Calculated properties

Crystal  Method  Remark  Valence band offset (bottom layer relative to the top layer) [eV]
1L-CdPSe3/1L-bismuth telluride  r2SCAN+rVV10 with HSE06 band edges  this method failed a lab check: barrier for holes  0.622